First-principles data

| Crystal | Space group | Case | Theory | Remark | Highest phonon wavenumber at q = 0 (without LO–TO splitting) [1/cm] |
|---|---|---|---|---|---|
| SnSi2Ge2 | Cm | - | PET-OMAD-S (machine-learned potential) | without LO-TO splitting | 387 |
| MoTeS4 | P2/m | biaxial ε_∥ = +1%, (100) plane | r2SCAN+rVV10 | without LO-TO splitting | 311 |